Calculated properties

ordered ZnTe0.8Se0.2 (No. 156)
functional: G0W0@r2SCAN (with r2SCAN's spin-orbit coupling added)
calculated direct bandgap Eg,dir (G0W0 with SOC): 1.49 eV
calculated Eg,dir − Eg (G0W0+SOC): 0.00 eV